Computed values

formula; symmetry; case; method; remark; result
LuYRu2Si2; P4mm; -; GGA-PBEsol; -; bulk modulus K 119 GPa
Cu2Al3; P-3m1; +1.2% shear strain between [11-20] and [0001]; r²SCAN; -; "average nearest-neighbor distance ⟨dNN⟩ 2.454 angstrom; d_min(Cu–first shell) 2.446 angstrom; maximum distance from Cu to its first-shell neighbors 2.874 angstrom"
ZrAgZn2; Fm-3m; -; HSE06; -; "D(E) averaged from about 0.2 eV below to about 0.2 eV above EF 0.368 states/eV per atom; mean carrier speed at the Fermi energy 6.509 10⁵ m/s; G_VRH 44.71 GPa; Hill-averaged Young's modulus 117.5 GPa; c11 144.0 GPa; c12 86.04 GPa"
Li3ClBr2; Imm2; -; HSE06; -; computed energy band gap 6.29 eV
AlSnSbTe4; R3m; -; r²SCAN+rVV10; -; "density 6.073 g/cm³; average nearest-neighbor distance ⟨dNN⟩ 2.942 angstrom; a 4.212 angstrom; lattice constant c 41.53 angstrom; Al-site bond length averaged over the 6 nearest neighbours 2.880 angstrom"
α-VIr; Cmmm; -; r²SCAN; without LO-TO splitting; top zone-centre optical mode 348 cm-1
In5GaP4As2; P3m1; -; MGGAC; -; computed energy band gap 1.10 eV
CuAgCl2; P-4m2; -; GGA-PBEsol; without LO-TO splitting; top zone-centre optical mode 240 cm-1